DFT results

Task: estimate the r²SCAN+U result for Ti2VO2(PO4)2 in P21/c.
Answer: volume per atom 11.7 Å³/atom